Computed values

HCHO(ads) on Mo(110) by detailed balance with unit sticking on RPBE//rev-vdW-DF2 (remark: the same calculation in rev-vdW-DF2 missed its lab check on binding energies) => log₁₀ of the desorption rate coefficient in s⁻¹ at 200 °C 1.0, log₁₀ of the desorption rate coefficient in s⁻¹ at 300 °C 3.8, log₁₀ of the desorption rate coefficient in s⁻¹ at 400 °C 5.8
zinc-blende InP, Cd replacing In, q = -1, n$_{def}$ = 1 × 10²⁰ cm⁻³, no scattering by free carriers by HSE06 (partly with r2SCAN force constants) + T-matrix and Boltzmann transport (remark: the same calculation in r2SCAN missed its lab check on dopants that give free carriers; the defect's scattering is probably a little low) => reduction in lattice thermal conductivity at 300 K 30 %, thermal resistivity increment ΔW (300 K) 6.0 m K/kW
an isolated pair of neutral B and Se atoms, lowest electronic state found by scalar-relativistic r2SCAN => highest occupied one-electron energy level at an internuclear separation of 0.1 Å -2.83 eV, highest occupied one-electron energy level at an internuclear separation of 0.125 Å -2.70 eV, highest occupied one-electron energy level at an internuclear separation of 0.15 Å -2.65 eV, highest occupied one-electron energy level at an internuclear separation of 0.2 Å -2.64 eV, highest occupied one-electron energy level at an internuclear separation of 0.25 Å -2.69 eV, highest occupied one-electron energy level at an internuclear separation of 0.3 Å -2.71 eV
the fcc Rh(111) / 3.6 O atoms per nm² / fcc Rh(111) junction, listed from the bottom up, close-packed rows parallel, the two leads aligned by r2SCAN meta-GGA (remark: an idealized interface) => mean Bader partial charge of O in the interlayer -0.79 e, minimum O–Rh separation 1.94 Å
reaction of gaseous NbCl$_{5}$ with 13/2 SiH$_{2}$I$_{2}$(g) to give solid NbSi$_{2}$, 5/4 SiCl$_{4}$(g), 13/4 SiI$_{4}$(g) and 13/2 H$_{2}$(g) by RPBE//rev-vdW-DF2 (remark: this method missed its lab check, putting depositions too far uphill) => electronic energy of reaction -1.32 eV, reaction Gibbs energy at 200 °C with all gaseous species at partial pressures of 1 bar -2.51 eV, reaction Gibbs energy at 300 °C with all gaseous species at partial pressures of 1 bar -2.72 eV, reaction Gibbs energy at 400 °C with all gaseous species at partial pressures of 1 bar -2.94 eV
hexagonal YAuGe [P6$_{3}$mc], r2SCAN-optimized geometry by PBEsol + Boltzmann transport with a constant mean free path (remark: not checked against measurements) => Δρ$_{⊥}$/ρ$_{0}$ (orbital, averaged over three axes, Bλ = 100 T·nm) 2.5 %, Δρ$_{⊥}$/ρ$_{0}$ (orbital, averaged over three axes, Bλ = 1000 T·nm) 98 %, longitudinal Lorentz-force magnetoresistance Δρ/ρ$_{0}$ (three-axis mean, B × mean free path = 100 T nm) 0.56 %, longitudinal Lorentz-force magnetoresistance Δρ/ρ$_{0}$ (three-axis mean, B × mean free path = 1000 T nm) 10 %
the reaction SiH3F* → SiH2F* + H* on Si/Ti-terminated Ti5Si3(0001) by harmonic transition-state theory on r2SCAN+rVV10//rev-vdW-DF2 (remark: the same calculation in rev-vdW-DF2 missed its lab check on barriers; the saddle has no imaginary mode on a rigid slab; run without spin, with rev-vdW-DF2's change with spin added; the program warned about an electronic state; the barrier may be too low, as DFT didn't follow the whole path; it probably has a faster way to split; the saddle is mainly another motion than the bond's breaking) => log10 of the reactive sticking coefficient at 300 °C 0.0
single Cl-for-O substitution in an amorphous oxide with cation composition In:Ga:Zn = 4:2:3, n-type limit (E$_{F}$ at the CBM), references ½Cl$_{2}$ and ½O$_{2}$ by HISS (remark: a learned potential made the glass; not checked against measurements) => site-to-site variation (standard deviation) of ΔH$_{f}$ for the defect with charge +1 0.73 eV
Nb-substituted ZnO (P63mc, Zn-site dopant fraction 2.78%, dopant concentration 1.2×10²¹ cm⁻³), periodic array of neutral dopants, at the undoped r2SCAN lattice, site symmetry m, no spin-orbit coupling by HSE06 on r2SCAN geometries (remark: not checked against measurements; another form is close in energy, and other methods may prefer it) => mean energy of the majority-spin Nb d level in the conduction band (above the valence band edge) 3.12 eV, bottom of the majority-spin Nb d level in the conduction band (above the valence band edge) 3.06 eV, top of the majority-spin Nb d level in the conduction band (above the valence band edge) 3.20 eV, filling of the majority-spin Nb d level in the conduction band 100 %, share on Nb of the majority-spin Nb d level in the conduction band 79 %
gaseous Fe(CO)3(CNMe)⁺, doublet, cation of: tricarbonyl(methyl isocyanide)iron by ωB97M-V//ωB97X-D3(BJ) (remark: a ground state's spin is unsure) => electronic energy difference E(quartet) − E(doublet) -0.01 eV
Ag at the coincidence interface of Cu(111) with two sheets of graphene, one solute atom per 0.66 nm², matched at 12:13 surface cells, rotated by 16.1°, graphene strained by -1.5% and -1.5% by r2SCAN+rVV10 (remark: not checked against measurements; an idealized interface, with no sites tried inside the graphene) => free-surface segregation energy from a substitutional site in bulk Cu (negative if bound) (solute on the graphene fracture surface) 2.31 eV
CF$_{2}$O(ads) on Ir(111) by detailed balance with unit sticking on optB88-vdW//rev-vdW-DF2 (remark: the same calculation in rev-vdW-DF2 missed its lab check on binding energies) => log₁₀ of the desorption rate coefficient in s⁻¹ at 200 °C 12.6, log₁₀ of the desorption rate coefficient in s⁻¹ at 300 °C 13.4, log₁₀ of the desorption rate coefficient in s⁻¹ at 400 °C 14.0
Ta(CH3O)5 adsorbed on Al-terminated Al3Ta(110) precovered with 17.2 Al per nm², 1.86 nm² cell by rev-vdW-DF2 (remark: this method missed its lab check on clean surfaces; an adsorbed state may be short-lived) => ΔΔE_ads vs. clean surface (positive = weaker binding) 1.24 eV
reaction Si$_{2}$Br$_{6}$(g) + e⁻ → SiBr$_{3}$⁺(g) + SiBr$_{3}$(g) + 2e⁻, parent molecule: hexabromodisilane by B2GP-PLYP-D3(BJ)//ωB97X-D3(BJ) (remark: not checked against measurements) => reaction threshold energy from thermochemistry at 0 K 10.73 eV
an isolated pair of neutral Al and Ti atoms, lowest electronic state found, spin-unrestricted by scalar-relativistic r2SCAN => number of excess majority-spin electrons at a distance of 0.15 Å 3, number of excess majority-spin electrons at a distance of 0.2 Å 3, number of excess majority-spin electrons at a distance of 0.25 Å 3, number of excess majority-spin electrons at a distance of 0.3 Å 3, number of excess majority-spin electrons at a distance of 0.35 Å 1, number of excess majority-spin electrons at a distance of 0.4 Å 1
gas-phase ion-pair formation e⁻ + Ti(NMe2)(OH)3 → Ti(NMe2)(OH)2⁺ + OH⁻ + e⁻ by B2GP-PLYP-D3(BJ)//ωB97X-D3(BJ) (remark: not checked against measurements) => reaction threshold energy from thermochemistry at 0 K 9.27 eV
TaC [Fm-3m], dissolved Al, rich limits set by the pure elements or spontaneous vacancies, ignoring other compounds by RPBE on r2SCAN geometries (remark: the same calculation in r2SCAN missed its lab check) => equilibrium activation energy Q for diffusion via Ta vacancies in the Ta-rich limit, measured from its lowest-energy site 7.38 eV, Ta-rich equilibrium activation enthalpy of diffusion via V_C, with its most stable site as the zero of energy 6.44 eV, C-rich equilibrium activation enthalpy of diffusion via V_Ta, with its most stable site as the zero of energy 6.97 eV, equilibrium activation energy Q for diffusion via C vacancies in the C-rich limit, measured from its lowest-energy site 7.69 eV
Cl substituting for Ni at the (011) twin boundary in MnP-type NiSi, 1.51 solute atoms per nm² by r2SCAN meta-GGA => minimum Cl–Ni separation 2.17 Å, minimum Cl–Si separation 2.21 Å, Bader charge of the Cl solute -0.83 e, Δδ$_{n}$ (normal expansion, relative to clean GB) 0.24 Å
formation of TiCl$_{3}$* and CH$_{3}$* from Ti(CH$_{3}$)Cl$_{3}$* on (021)-oriented C49-TiSi$_{2}$ with silicon termination (axis convention a < c < b) by harmonic transition-state theory on rev-vdW-DF2 (remark: this method missed its lab check on barriers; the surface itself rearranges; DFT didn't follow the whole path) => log10 of the site-normalized backward rate constant in s⁻¹ at unit coverages, 300 °C -6.8
rutile-type TiO$_{2}$ with 1 substitutional Be on the Ti sublattice and 2 interstitial H per 8-formula-unit cell, configuration: lowest energy found, geometry: stress-free, space group: P1, axes: ideal rutile with a ≤ b, single domain, 0 K, fixed strain by GGA-PBEsol (remark: the same calculation in r2SCAN+rVV10 missed its lab check; the rutile cell is partly reconstructed; the cell is polar, so this may be a frozen ferroelectric's response; undoped rutile TiO2 comes out much too soft) => Tr(ε$_{static}$)/3 59.2, static ε$_{r}$ (E ∥ a) 51.5, b-axis static dielectric constant 70.6, c-axis static dielectric constant 55.5
amorphous InGaZnO4 of low density (4.75 g/cm³), In atom (neighbours O at 2.06, 2.07, 2.18, 2.22 and 2.27 Å; nearest metal Ga at 3.07 Å; 5.11 Å from the defect) at an O vacancy (charge +1; the missing O was bonded to 1 In, 2 Ga and 1 Zn; nearest metals Ga at 1.9 Å, Ga at 2.1 Å, In at 2.3 Å, Zn at 2.5 Å and Ga at 2.9 Å) by LAK on r2SCAN geometries (remark: not checked against measurements; a learned potential made the glass; the isotropic part lacks core polarization; this form is never the stable one in HSE06) => isotropic hyperfine constant A$_{iso}$ of ¹¹⁵In 133 MHz, smallest-magnitude principal value of the ¹¹⁵In hyperfine tensor 131 MHz, principal ¹¹⁵In hyperfine coupling constant of intermediate magnitude 131 MHz, largest-magnitude eigenvalue of the In-115 hyperfine matrix 138 MHz
t-ZrO$_{2}$ (112) slab in vacuum (P42/nmc, 8 cation layers), reference cell for hkl: 3.6 × 3.6 × 5.2 Å, adsorbate loading per face: 1 HF per 37 Å² by one-shot HSE06 on r2SCAN+rVV10 orbitals and geometries (remark: not checked against measurements; it may have no barrier to the lower form; sensitive to the arrangement of H; only metastable) => ionisation energy change ΔIE from the bare film (bulk band-edge reference, two-face average) 2.39 eV
gaseous HfCl4(OH2)⁺, doublet, cation of: aquatetrachlorohafnium by ωB97X-D3(BJ) => minimum Hf–Cl distance between central atom and ligand 2.275 Å, longest Hf–Cl distance from the central atom to a ligand 2.458 Å, distance between Hf and O 2.210 Å, smallest angle between two Hf–Cl bonds at the same Hf atom 64 degrees, largest ∠Cl–Hf–Cl 130 degrees, narrowest Cl–Hf–O angle 84 degrees
amorphous oxide with a metal composition of In:Ga:Zn = 3:1:1, O atom (bonded to 1 In, 1 Ga and 2 Zn; 2.57 Å from the defect) at an O vacancy holding one H (charge -1; as H on metal; the missing O was bonded to 2 In and 1 Zn; nearest metals In at 1.6 Å, In at 2.1 Å, In at 2.2 Å, Zn at 2.6 Å and Zn at 3.1 Å) by LAK on r2SCAN geometries (remark: such values missed their lab check; a learned potential made the glass; it may ionize in a larger cell; metals trap two of the electrons, and in HSE06 such forms are almost never as stable as charge +1) => ¹⁷O NMR quadrupolar coupling parameter C_Q -3.20 MHz
gaseous SCl3, name: sulfur trichloride by ωB97M-V without VV10//ωB97X-D3(BJ) (remark: not checked against measurements) => mean static electronic polarisability 11.7 Å3
dissociation of adsorbed MoO$_{2}$(NH$_{3}$)Cl$_{2}$ into adsorbed MoO$_{2}$(NH$_{2}$)Cl$_{2}$ and H on Mo/N-terminated β-Mo$_{2}$N(001) by optB88-vdW//rev-vdW-DF2 (remark: this method puts whole depositions too far uphill) => energy of reaction with all species adsorbed separately 0.34 eV
beta-Ga$_{2}$O$_{3}$ [C2/m], interstitial F atom, charge state -1 by HSE06 hybrid DFT => distance from F to each of its 4th through 5th closest O neighbors 2.42 Å, k$_{stretch}$(F–O) for the 4th–5th nearest O 4.8 eV/Å², distance between F and its 6th closest O neighbour 2.44 Å, spring constant along the line from fluorine to the 6th closest oxygen atom 4.8 eV/Å²
zinc-blende SiGe [F$\bar{4}$3m], pair made of B replacing Ge and the Si vacancy, atomically ordered alloy, net magnetization 2 μB/cell (q = -1), 1 μB/cell (q = -2) by HISS (remark: the spin is unsure; the pair isn't bound at some charges; such values missed their lab check) => vertical photoionization energy for electron emission from charge state -2 0.38 eV, vertical emission energy for radiative hole capture at charge state -2 0.97 eV, vertical valence-band-to-defect transition energy, initial charge -1 1.33 eV
clean Ru(0001), reaction Hf(NMe2)4 → C8H23HfN4* + H* (by C-H scission; Hf(NMe2)4 = tetrakis(dimethylamido)hafnium) at a full inhibitor layer of N,N-dimethylaniline (bound by PhNMe2 → C8H10N* + ½ H2; 1.9 per nm²), in-plane cell area 1.57 nm², pressure of the gas 10 Pa by transition-state theory on optB88-vdW//r2SCAN+rVV10 (remark: not checked against measurements; the inhibitors move aside, over an unknown barrier; with estimated vibrations) => Arrhenius activation energy for reaction from the adsorbed state (250 °C) 1.44 eV, lg(k/s⁻¹) for the reaction starting from the adsorbed state, 250 °C -5.3, log k$_{b}$ (base 10, backward reaction, s⁻¹) at 250 °C 8.2, log10 γ (γ = reaction probability per collision) at 250 °C -15.3
tetragonal YNi$_{2}$Si$_{2}$ [I4/mmm], monocrystalline, zero surface specularity, mean over crystallographic orientations by PBEsol + a Boltzmann size-effect model (remark: not checked against measurements; its bulk resistivity comes from a calculation that missed its lab check) => square-wire resistivity at 295 K and 5 nm linewidth 39.1 μΩ cm, square-wire resistivity at 295 K and 10 nm linewidth 28.2 μΩ cm, square-wire resistivity at 295 K and 20 nm linewidth 22.7 μΩ cm, square-wire resistivity at 295 K and 50 nm linewidth 19.5 μΩ cm
CHOH(ads) → HCO(ads) + H(ads) on Si-terminated TaSi$_{2}$(10$\bar{1}$2) by r2SCAN+rVV10//rev-vdW-DF2 (remark: the same calculation in rev-vdW-DF2 missed its lab check; the surface itself rearranges) => forward barrier E$_{a}$,fwd, referenced to the adsorbed reactant 0.55 eV
amorphous Ga-Zn oxide (Ga:Zn = 2:1), O atom (bonded to 2 Ga and 1 Zn at 1.81 to 2.05 Å), defect-free, quenched sample 2 by LAK on r2SCAN geometries (remark: such values missed their lab check; a learned potential made the glass) => ¹⁷O NMR quadrupolar coupling parameter C_Q -4.73 MHz